At the CCSD(T)//PBE0-D3(BJ) level, the gas-phase reaction Ir(iPr-amd)(CO)2 → Ir(iPr-amd)(CO) + CO (iPr-amd: N,N'-diisopropylacetamidinato) (remark: not checked against measurements) shows a bond dissociation enthalpy (BDE) at 298 K of 273.0 kJ mol⁻¹. At the CCSD(T)//PBE0-D3(BJ) level, the gas-phase reaction V(NtBu)(OMe)3 → V(NtBu)(OMe)2 + OMe (remark: not checked against measurements) shows a bond dissociation enthalpy (BDE) at 298 K of 365.7 kJ mol⁻¹. According to CCSD(T)//PBE0-D3(BJ), the gas-phase reaction VCl3(NiPr2) → VCl3 + NiPr2 (remark: not checked against measurements; the program warned about an electronic state) has a bond dissociation enthalpy (BDE) at 298 K of 318.7 kJ mol⁻¹. According to ωB97M-V//PBE0-D3(BJ), the gas-phase reaction MgCp(OH) → MgCp + OH (remark: not checked against measurements) has a bond dissociation enthalpy (BDE) at 298 K of 459.4 kJ mol⁻¹, a Gibbs free energy of reaction at 298 K and 1 bar of 424 kJ mol⁻¹, a Gibbs free energy of reaction at 500 K and 1 bar of 398 kJ mol⁻¹ and a Gibbs free energy of reaction at 700 K and 1 bar of 373 kJ mol⁻¹. At the ωB97M(2)//PBE0-D3(BJ) level, the gas-phase reaction Zr(OMe)4(NCMe) → Zr(OMe)4 + MeCN (NCMe: acetonitrile) (remark: not checked against measurements) shows a bond dissociation enthalpy (BDE) at 298 K of 25.4 kJ mol⁻¹. According to r2SCAN-D4//PBE0-D3(BJ), the gas-phase reaction BeH2 → BeH + H (remark: not checked against measurements) has a bond dissociation enthalpy (BDE) at 298 K of 372.7 kJ mol⁻¹. At the CCSD(T)//PBE0-D3(BJ) level, the gas-phase reaction IrCp(C2H4)(CO) → IrCp(C2H4) + CO (remark: not checked against measurements) shows a bond dissociation enthalpy (BDE) at 298 K of 245.8 kJ mol⁻¹. At the CCSD(T)//PBE0-D3(BJ) level, the gas-phase reaction MnCl → Mn + Cl shows a bond dissociation enthalpy (BDE) at 298 K of 333.4 kJ mol⁻¹. According to CCSD(T)//PBE0-D3(BJ), the gas-phase reaction Ti(NEt2)(OMe)3 → Ti(OMe)3 + NEt2 (remark: not checked against measurements) has a bond dissociation enthalpy (BDE) at 298 K of 303.9 kJ mol⁻¹. At the ωB97M-V//PBE0-D3(BJ) level, the gas-phase reaction BMe2(NHMe) → BMe2 + NHMe (remark: not checked against measurements) shows a bond dissociation enthalpy (BDE) at 298 K of 548.9 kJ mol⁻¹, a Gibbs free energy of reaction at 298 K and 1 bar of 493 kJ mol⁻¹, a Gibbs free energy of reaction at 500 K and 1 bar of 453 kJ mol⁻¹ and a Gibbs free energy of reaction at 700 K and 1 bar of 414 kJ mol⁻¹. According to PBE0-D3(BJ), the gas-phase reaction W(NEtMe)5 → W(NEtMe)4 + NEtMe (remark: not checked against measurements) has a bond dissociation enthalpy (BDE) at 298 K of 177.4 kJ mol⁻¹ and a ΔrS(298 K, 1 bar) of 230 J/(mol K). According to PBE0-D3(BJ), the gas-phase reaction Rh(Me-amd)(CO)2 → Rh(CO)2 + Me-amd (Me-amd: N,N'-dimethylacetamidinato) (remark: not checked against measurements) has a bond dissociation enthalpy (BDE) at 298 K of 363.1 kJ mol⁻¹ and a ΔrS(298 K, 1 bar) of 196 J/(mol K).